DFT results

Sr3Ni4Cu2P6 in Immm, No. 71 | r²SCAN | shear modulus 48 GPa | Young's modulus 122 GPa